First-principles data

According to PBEsol+DMFT, monoclinic SnHfNb2S8 in No. 10 has a maximum PM-phase persistent d-shell moment of 0.368 μB, a largest instantaneous d-electron local moment of 1.709 μB and a quasiparticle mass enhancement 1/Z of 1.173.

According to HISS, tetragonal FeIr2Rh in No. 119 (at 2 GPa) has a magnetic moment per atom of 1.01 Bohr magnetons per atom.